First-principles data

Task: estimate the TASK result for O vacancy with 2 added F atoms near the amorphous SiO2/amorphous InGaZnO4 interface (depth in a-SiO2 = 0.3 Å, relative to interface 1) (remark: one site in one model; one charge is only metastable; involves a charge at which the stack's own anions bond to each other; the same calculation in HSE06 missed its lab check).
Answer: (+2/+1) charge transition level above the a-InGaZnO4 VBM -1.11 eV